[DFT-PBEsol] zinc-blende GeSi, tantalum on the silicon site, ordered model, q = +1, Ta relaxed off-site, interstitial–vacancy-like geometry (remark: from a small supercell, whose images affect the defect strongly): shortest Ta–Si distance among the neighbors of Ta and of its initial site = 2.49 Å, length of each of the 2nd through 3rd shortest Ta–Si contacts, counting neighbors of Ta and of its unrelaxed position = 2.56 Å, d(Ta–Ge) for the 2 closest Ge neighboring Ta or its starting site = 2.61 Å, interatomic distance from Ta to its 3rd nearest Ge among the neighbours of Ta and of its original site = 2.63 Å, tantalum–germanium separation for the 4th to 6th nearest Ge atoms in the combined coordination environment of Ta and its original site = 2.94 Å, 7th shortest Ta···Ge contact distance among Ge atoms adjacent to Ta or to its initial position = 4.40 Å